Calculated properties

Compound	Space group	System	Functional	Remark	Result
tetragonal HoMn2Si2	I4/mmm	-	SCAN+rVV10	-	density of states N(E) averaged over approximately E_F ± 0.2 eV 0.580 states/eV per atom; DOS spin polarization near E_F -37.45 %; largest local spin magnetic moment μ_spin 3.904 μ_B
Ir16Al15Co	Fm-3m	-	DFT (PBEsol)	-	density of states N(E) averaged over approximately E_F ± 0.4 eV 0.330 states/eV per atom; DOS spin polarization near E_F -28.74 %; largest local spin magnetic moment μ_spin 1.669 μ_B
Cs3RbBa4As2Sb2	I4mm	-	DFT (r2SCAN)	-	volume 49.1 A^3/atom
monoclinic Ag2CuIn4(100) surface	C2/m	11.9 Å film	r2SCAN+SOC	-	computed energy band gap 0.00 eV
rhombohedral MgSnSi2O6	R3	2D sheet, 1 layer	r2SCAN-L	doubtful	E_vac − E_VBM 4.60 eV
tetragonal SrTe2(100) surface	I4/mcm	13.8 Å film	hybrid DFT (HSE06)	-	E_vac − E_VBM 5.02 eV
trigonal Li2UN2	P-3m1	Vac_U^{0} center, 30-atom cell	AM05+SOC	-	density of states N(E) averaged over approximately E_F ± 0.4 eV 0.599 states/eV per atom; net spin magnetic moment per cell 4.075 μ_B; largest local spin magnetic moment μ_spin 1.298 μ_B; highest atom-resolved orbital moment m_L in absolute value 1.549 μ_B
trigonal Ti3Nb2W2N7	P3m1	Pb_W center (site 2 of 2), 25% Pb	hybrid DFT (HSE06)	-	density of states N(E) averaged over approximately E_F ± 0.4 eV 0.279 states/eV per atom